First-principles data

At the r²SCAN with HSE06 band edges level, a Zr contact on BeTe(001) (remark: this method failed a lab check: a barrier's change between two contacts on one III–V crystal; this method failed a lab check: a barrier's change between two nitrides or other such compounds on Si or Ge) shows a Schottky barrier height for electrons of 1.89 eV and a Schottky barrier height for holes of 0.522 eV.
According to r²SCAN+rVV10, cubic NaCl(100) on top of tetragonal HfO₂(001) has an interfacial work of separation of 0.302 J m-2, a shortest interatomic distance across the interface of 2.61 Å and an interface dipole barrier of -0.545 eV.
At the r2SCAN meta-GGA level, the barium titanium tin oxide Ba₂TiSnO₆ (Amm2) shows a shear modulus G of 91 GPa and a modulus of elasticity in tension of 224 GPa.
According to r2SCAN meta-GGA, Ca2SnN (Cmcm) has a shear modulus G of 34 GPa and a modulus of elasticity in tension of 85 GPa.
At the r²SCAN+rVV10 with HSE06 band edges level, cubic CuI(110) grown on rhombohedral Al₂O₃(0001) shows a valence band step from the substrate to the film of 2.38 eV and a conduction band step from the substrate to the film of -3.26 eV.
At the r2SCAN meta-GGA level, Ni4RhBe4Si (P4/m) shows a magnetic moment per atom of 0.00 μB per atom.
According to r²SCAN+rVV10 with HSE06 band edges, CsCl-type PrCd(110) deposited on hexagonal AlN(112̄0) (remark: this method failed a lab check: a barrier's change between two metals on one substrate; 4f levels left out) has a Schottky barrier height for electrons of 2.59 eV and a Schottky barrier height for holes of 3.06 eV.
At the r²SCAN+rVV10 level, rock-salt KF(100) on top of cubic CaF₂(110) shows an interfacial work of separation of 0.819 J m-2, a shortest interatomic distance across the interface of 2.35 Å and an interface dipole barrier of -1.25 eV.
At the r²SCAN+rVV10 with HSE06 band edges level, Im-3m V(110) on F-43m ZnS(110) (remark: this method failed a lab check: a barrier's change between two metals on one substrate) shows a Schottky barrier height for electrons of 0.943 eV and a Schottky barrier height for holes of 2.46 eV.
According to r²SCAN+rVV10 with HSE06 band edges, trigonal SnS₂(0001) grown on rhombohedral ScCl₃(0001) has a valence band step from the substrate to the film of 1.61 eV and a conduction band step from the substrate to the film of -1.26 eV.
At the r²SCAN+rVV10 with HSE06 band edges level, orthorhombic antiperovskite Ba₃GeO(010) grown on tetragonal TeO₂(100) shows a valence band step from the substrate to the film of 2.56 eV and a conduction band step from the substrate to the film of -0.986 eV.
At the a learned potential, on a structure that the potential relaxed and DFT didn't level, Hf₂IrZn intermetallic (Fm3̄m) shows a V_MLIP (MLIP-relaxed geometry, not DFT-relaxed) of 17.62 Å³ per atom, a ΔEf with both energy and relaxation from an ML potential instead of DFT of -0.563 eV atom⁻¹ and an energy relative to competing phases from a machine-learning potential, on a geometry optimized with the potential but not with DFT of 70 meV per atom.
According to r²SCAN+rVV10, cubic Na₂S(110) on top of cubic BaS(100) has an interfacial work of separation of 0.685 J m-2, a shortest interatomic distance across the interface of 2.83 Å and an interface dipole barrier of 0.487 eV.
At the r2SCAN meta-GGA level, ZnCr₄Se₃S (P3̄1m) shows a ΔHf of -0.56 eV atom⁻¹.
At the r²SCAN+rVV10 with HSE06 band edges level, 1L-PbI₂ contacted by graphite (remark: this method failed a lab check: a barrier's change between two contacts, against spectra) shows a Schottky barrier height for holes of 2.37 eV.
According to r²SCAN+rVV10, cubic KMgF₃(110) on top of orthorhombic LaGaO₃(001), lattice match 2 has an interfacial work of separation of 2.15 J m-2, a shortest interatomic distance across the interface of 2.00 Å and an interface dipole barrier of -0.0861 eV.
According to r²SCAN+rVV10 with HSE06 band edges, rhombohedral InF₃(011̄2) grown on hexagonal WSe₂(0001) has a valence band step from the substrate to the film of -5.41 eV and a conduction band step from the substrate to the film of -0.386 eV.
At the r²SCAN+rVV10 with HSE06 band edges level, Pmc21 AlGaN2(100) [wurtzite (11-20)] on C2/c BiO2(100) shows a valence band step from the substrate to the film of 1.00 eV and a conduction band step from the substrate to the film of 3.08 eV.
At the r²SCAN+rVV10 level, hexagonal Ti(101̄1) on top of orthorhombic Sb₂Se₃(100) shows a shortest interatomic distance across the interface of 2.45 Å and an interface dipole barrier of -0.391 eV.
At the r²SCAN+rVV10 level, Fm-3m Al(110) on F-43m GaN(110) (remark: this method failed a lab check: work of separation) shows an interfacial work of separation of 2.18 J m-2.
According to r²SCAN+rVV10, orthorhombic CaNb₂O₄(011) on top of orthorhombic TlI(010) has an interfacial work of separation of 0.811 J m-2, a shortest interatomic distance across the interface of 2.72 Å and an interface dipole barrier of -0.164 eV.
According to r²SCAN+rVV10, WC-type MoP(101̄1) on top of hexagonal BN(0001) (remark: this method failed a lab check: work of separation) has an interfacial work of separation of 0.550 J m-2.
At the r²SCAN+rVV10 level, P2/c ScNbO4(110) on P2/c ZnWO4(110), fit 4 shows an interfacial work of separation of 2.60 J m-2, a shortest interatomic distance across the interface of 1.93 Å and an interface dipole barrier of -1.23 eV.
According to r2SCAN meta-GGA, the zinc oxide Zn₅O₄ (P4̄m2) has a ΔHf of -1.35 eV atom⁻¹.